3R-InSe, interstitial nickel; r2SCAN+rVV10; Bader charge of the Ni atom in charge state +1: 0.03 e; Bader charge of the Ni atom in charge state 0: -0.11 e